Calculated properties

r²SCAN ΔSCF on r²SCAN+rVV10 geometries predicts that a surface Hf atom (bonded to 6 O, and to N of the adsorbate; 3.2 Å below the adsorbate-free surface's top heavy atom) beside intact adsorbed NEt3 on amorphous HfO2 surface with OH at an areal density of 6.7 nm⁻² (adsorbed at a surface density of 0.84 × 10¹⁴ per cm²) (remark: its lab check passed, but had no case like this; one small patch, and a learned potential made the glass; its calibration, in a metal, may not carry over; less sure for a transition metal in a compound) has a Hf 4f7/2 core-electron binding energy (CEBE) from the adsorbate-free substrate's vacuum level on a scale anchored to one measured line of 20.79 eV.